First-principles data

- MgN2Si (R-3m, no. 166): SOGGA electronic DOS in a window of about ±0.2 eV centered on the Fermi energy 0.078 states/eV per atom
- Ir2RuSi2 (P-3m1, no. 164): PBEsol ΔEf -0.57 eV per atom
- AsLi6Sb (P-6m2, no. 187): HSE12s me* 0.28 m₀
- HfS3Se5Zr3 (P3m1, no. 156): r²SCAN+D3(BJ) minimum optical phonon frequency ω_min at the Γ point (imaginary modes negative) 16.18 cm⁻¹